Calculated properties

At the DFT-r2SCAN level, Mn2YSi2 (space group I4/mmm, No. 139) shows a maximum magnetic moment on an individual atom of 2.37 μB, a magnetisation μ0M of 0.00 T, a magnitude of the spin polarisation P at the Fermi energy of 0.0 % and a FM stabilisation energy against the most favourable competing order of -28 meV per magnetic atom. As measured, it has an ordered moment of 2.4 μB (for Mn).
According to DFT-r2SCAN, LaIr2SiAs (space group P4/nmm) has a density of 11.46 g cm⁻³, an energy above the convex hull of competing phases of 69 meV atom⁻¹, a cohesive energy of the solid of 6.16 eV atom⁻¹ and an electronic DOS g(EF) of 0.32 per eV per atom.
At the DFT-r2SCAN level, AuPt2Cs (space group C2/m, No. 12) shows a formation enthalpy of -0.22 eV atom⁻¹.
At the r2SCAN+rVV10 level, Lu2ThZrSb2 (space group C2/m) shows a formation enthalpy of -0.78 eV atom⁻¹.